DFT results

EuTe (Fm-3m), (001) surface, 15.9 Å film
functional: PBEsol
maximum local spin moment: 6.628 μ_B

LiLa4AuO8 (Cmmm), neutral H interstitial, 28-atom cell, from the pure elements
functional: PBEsol
E_f: 0.51 eV

ordered Mg₁.₅Cd₀.₅Sn₀.₅Si₀.₅O₄ (R3m, no. 160)
functional: PBE
remark: doubtful: it includes the strain energy of another functional's geometry
mixing enthalpy with respect to F4̄3m Mg₄SnSiO₈ and F4̄3m Cd₄SnSiO₈: 34.25 meV per atom

Mo4SSe3Te4 (P3m1), I substituting for Te (site 3 of 4), 1 in 12
functional: PBE+D3(BJ)
remark: doubtful
M_tot per cell: 0.165 μ_B
maximum local spin moment: 0.030 μ_B